1. ordered PtS1.5Se0.5, point defect Bi(Pt) (site 3 of 3) in a sheet, substitution level 1/12: HSE computed widest gap near the Fermi level 1.335 eV, computed gap between filled and empty levels 0.000 eV
2. Ti4InGa [C2/m]: GGA-PBEsol elastic Debye temperature 400.6 K